When orthorhombic InAlSc4N6 in Cmmm is calculated with PET-OMat-S+D3(BJ) (machine-learned potential), the average volume per atom is 11.1 Å³ per atom.
We ran r²SCAN on the point defect B_Si (site 3 of 3) in tetragonal ordered Si0.5Ge0.1Sn0.4 in I-4m2 (1 in 15) and found that its unit cell dimension a is 4.145 Å, its cell parameter along the c axis is 29.49 Å, its average distance from the impurity site to the 4 nearest atoms is 2.253 Å and its relative change in volume per atom is -2.603 %.
When the point defect Bi_Se in 2H β-GaSe (1 in 16) is calculated with rSCAN (remark: doubtful), the net spin magnetic moment per cell is 0.392 μ_B and the maximum atom-resolved spin moment is 0.148 μ_B.
When B2 MnV is calculated with r²SCAN, the DOS near EF (about ±0.4 eV) is 0.389 states/eV per atom.
We ran GGA-PBEsol on the point defect Br_Te (next to 3 Ta) in trigonal TaHfS2Te2 in P3m1 (25% Br) and found that its DOS near EF (about ±0.4 eV) is 0.471 states/eV per atom.
We ran HSE on a film, in (001) orientation, of RhLa3Se2 (about 9 Å thick (on the ordered crystal's own axes)) and found that its workfunction is 2.64 eV.
We ran r²SCAN on the neutral point defect v_Ti in monoclinic CrV4Ti in C2/m (24-atom cell, from the pure elements) and found that its formation enthalpy is 2.80 eV.
We ran AM05 on monoclinic Ta5S8 in C2/m and found that its DOS near EF (about ±0.4 eV) is 0.539 states/eV per atom.
When the (100) surface of TiNi4Cu3 in I4/mmm (9.1 Å film) is calculated with EAM (force field), the surface energy is 1.67 J/m2.
We ran HSE on Lu substituting for Sc in ScTaCo2Bi2 in Pmn21 (1 in 4) and found that its calculated widest band gap in the vicinity of the Fermi level is 1.070 eV and its calculated HOMO-LUMO gap is 1.070 eV.
When the neutral point defect Cu_i in hexagonal GaCuZr in P-6m2 (36-atom cell, from the pure elements) is calculated with SevenNet-l3i5 (machine-learned potential), the formation enthalpy is 0.21 eV.
When the point defect S_Se in 1T-VSe2 (1 in 18) is calculated with LDA (remark: doubtful: it includes the strain energy of another functional's geometry), the substitution energy E_sub is -0.51 eV.